First-principles data

Ag2InBi3 (space group Amm2); PET-OMat-S (machine-learned potential) (remark: doubtful: it relaxed to a cell whose proportions differ from the given one's by over 8%); V/N: 27.4 Å^3/atom
Ag3POSe3 (space group Cm); MACE-MPA-0 (machine-learned potential); V/N: 23.8 Å^3/atom
Mo3VSe4Te4 (space group Pm); rev-vdW-DF2; V/N: 22.9 Å^3/atom
Fe2AlGe (space group Fmm2), AFM, alternating (010) planes; GGA-PBEsol (remark: doubtful); net magnetic moment μ: 0.00 μB/atom
La5Bi4As (space group Immm); GGA-PBEsol; density of electronic states g(E) within roughly 0.2 eV on either side of the Fermi level: 0.165 states/eV per atom
CrFeIr2 (space group Pmmm); GGA-PBEsol (remark: doubtful: it relaxed to a cell whose proportions differ from the given one's by over 8%); K0: 278 GPa
Li2HgSiS2Se2 (space group Fmm2); PET-MAD-S 1.6 (machine-learned potential); GH: 18.84 GPa; Hill-averaged Young's modulus: 48.76 GPa; ν (Hill average): 0.294; longitudinal sound speed in the polycrystalline material: 3.868 km s⁻¹; isotropic aggregate VS: 2.089 km s⁻¹; Debye temperature from elastic wave velocities: 246.5 K
Fe5B2Si (space group I4/mcm); PBEsol+DMFT; maximum PM-phase persistent d-shell moment: 1.139 Bohr magnetons; instantaneous d-shell moment (maximum over sites): 2.028 Bohr magnetons; ratio of the quasiparticle effective mass to the band mass: 2.595
Ce2N2Cl5 (space group Cmmm), under 3 GPa; GGA-PBEsol (remark: doubtful); density of electronic states g(E) within roughly 0.2 eV on either side of the Fermi level: 0.893 states/eV per atom
Ru4Cu (space group Immm), +2.4% equibiaxial strain in (001); PET-OMat-S (machine-learned potential); V/N: 13.9 Å^3/atom
thiourea phase I (CH4N2S); HSE06+D3; CBM effective mass: 1.95 m_e
Ti5Co4Ag (space group P4/mmm), +0.5% [110] uniaxial strain; PBEsol+DMFT; maximum PM-phase persistent d-shell moment: 0.419 Bohr magnetons; instantaneous d-shell moment (maximum over sites): 1.687 Bohr magnetons; ratio of the quasiparticle effective mass to the band mass: 1.518
zinc-blende AlN; LDA; CBM effective mass: 0.37 m_e
TaPt7 (space group I4/mmm); PET-OMat-S (machine-learned potential) (remark: without LO-TO splitting); highest Γ-point phonon frequency: 174 cm-1
CrAg5 (space group Cmmm), spins parallel; r²SCAN; density of electronic states g(E) within roughly 0.4 eV on either side of the Fermi level: 0.282 states/eV per atom; degree of spin polarisation around EF: -1.29 %; highest spin magnetic moment among all atomic sites: 4.004 Bohr magnetons
Ba2ZnSeO6 (space group Fm-3m); HSEsol; V/N: 12.2 Å^3/atom
AlCu11 (space group C2/m); GGA-PBEsol; density of electronic states g(E) within roughly 0.4 eV on either side of the Fermi level: 0.300 states/eV per atom; GH: 58.44 GPa; Hill-averaged Young's modulus: 156.6 GPa; ν (Hill average): 0.340; longitudinal sound speed in the polycrystalline material: 5.258 km s⁻¹; isotropic aggregate VS: 2.591 km s⁻¹
MnCoP2 (space group P4/mmm), under 6 GPa; LDA; density of electronic states g(E) within roughly 0.4 eV on either side of the Fermi level: 0.804 states/eV per atom
Ca2Cu3As (space group R-3m); PET-OMat-S (machine-learned potential); GH: 27.66 GPa; Hill-averaged Young's modulus: 72.01 GPa; elastic tensor component C11: 119.4 GPa; elastic tensor component C12: 41.54 GPa; elastic tensor component C13: 47.01 GPa; elastic tensor component C33: 61.97 GPa
WCo3Si5 (space group I-4m2), +1.6% equibiaxial strain in (001); r²SCAN; relative change in the (001) interplanar spacing: -1.513 %
Fe3RhSi4 (space group R3); PET-OMat-S (machine-learned potential); V/N: 11.6 Å^3/atom
K2TeCl4Br2 (space group I4/mmm); vdW-DF-cx; heat of formation: -1.44 eV/atom
Pt2PdFe3 (space group P3m1); r2SCAN+rVV10; net magnetic moment μ: 1.70 μB/atom
Bi3InS6 (space group R-3m), ordered R-3m structure with 17% unlike-atom pairs; r2SCAN+D3(BJ); heat of formation: -0.55 eV/atom